Calculated properties

compound	space group	system	theory	remark	conduction-band effective mass [mₑ]	expt.
Bi<sub>3</sub>CuSe<sub>7</sub>Si	P6<sub>3</sub>, No. 173	-	N12	-	0.28	-
Rb<sub>2</sub>SbScSe<sub>4</sub>	P2/m, No. 10	-	DFT (PBEsol)	-	0.33	-
chalcopyrite silver indium sulfide	I-42d, No. 122	-	hybrid DFT (HSE06)	-	0.16	-
BeCd<sub>3</sub>Se<sub>6</sub>Sn<sub>2</sub>	P3m1, No. 156	-	DFT (r2SCAN)	doubtful: the gap is so narrow that the bands may be inverted	0.69	-
CCl2F2	Fdd2	-	r2SCAN+D3(BJ)	-	2.54	-
Mg<sub>5</sub>Se<sub>3</sub>Te<sub>3</sub>Zn	P3m1, No. 156	biaxially strained by -1.5% in the (11-20) plane	HLE17	-	0.23	-
SnWO5	C2	+3% uniaxial strain along [010]	DFT (LDA)	-	1.28	-
C16H30Si2	P-1	at 1 GPa	r2SCAN+D4	doubtful	5.02	-
BrF<sub>6</sub>Na	R-3m, No. 166	-	optB88-vdW	doubtful	2.50	-
C<sub>13</sub>H<sub>11</sub>Br<sub>2</sub>N<sub>2</sub>Sb	Cm, No. 8	biaxially strained by -1% in the (001) plane	DFT (LDA)	doubtful: the cell may not be fully relaxed	3.56	-
C22H24S2	P-1	at 1 GPa	DFT (LDA)	doubtful	5.13	-
As<sub>2</sub>Br<sub>2</sub>MoW	P3m1, No. 156	biaxially strained by -1% in the (0001) plane	r2SCAN+D3(BJ)	-	0.47	-
gahnite (zinc aluminate)	-	biaxially strained by +1.2% in the (111) plane	GLLB-SC	-	0.39	-
C<sub>7</sub>H<sub>5</sub>Cl<sub>2</sub>NO<sub>2</sub>	P-1, No. 2	in the C<sub>7</sub>H<sub>5</sub>Br<sub>2</sub>NO<sub>2</sub> lattice	DFT (r2SCAN)	doubtful	5.99	-
TaNb2BiO10	Cm	at 8 GPa	DFT (PBEsol)	doubtful	1.67	-
In3Al2AsSb4	Imm2	-	DFT (r2SCAN)	-	0.05	-
carbon diselenide	P4<sub>2</sub>/mnm, No. 136	at 1 GPa	rVV10	-	0.70	-
HI<sub>2</sub>Sc	R3m, No. 160	sheared by +1.5% between the [1-100] and [0001] axes	optB88-vdW	doubtful	1.10	-
BaK<sub>2</sub>MnO<sub>8</sub>V<sub>2</sub>	P-3m1, No. 164	biaxially strained by -2% in the (11-20) plane	DFT (r2SCAN)	-	1.88	-
Mg<sub>2</sub>O<sub>8</sub>Sb<sub>2</sub>Sr	R-3, No. 148	ε<sub>biax</sub> = +2.25% in the (0001) plane, all other strains zero	DFT (PBEsol)	-	0.33	-
Br<sub>3</sub>PbTl	Pnma, No. 62	-	DFT (r2SCAN)	-	0.42	-
Bi<sub>2</sub>GaIS<sub>4</sub>	C2/m, No. 12	-	HLE17	-	0.43	-
brookite titanium dioxide	-	sheared by +5.4% between the [001] and [100] axes	DFT (r2SCAN)	-	1.38	unstrained TiO2 (anatase, I41/amd): electron mass = 1 m_e (smallest effective mass, slightly oxygen-deficient)
AlAsCsH	P3m1, No. 156	ε<sub>biax</sub> = +2.4% in the (0001) plane, all other strains zero	DFT (LDA)	-	0.16	-